We ran PBEsol on BeCd4S5 (I-4) and found that its ΔHf is -0.72 eV/atom.
We ran r2SCAN on LiCd2InTeSe3 (Cm) and found that its ΔHf is -0.84 eV/atom.
When BaCdAu2Zn (F222) is calculated with r2SCAN+SOC, the ΔHf is -0.53 eV/atom.
We ran LAK on Cd2Zn4S3Te3 (P3m1) (remark: doubtful: it includes the strain energy of another functional's geometry) and found that its ΔHf is -0.72 eV/atom.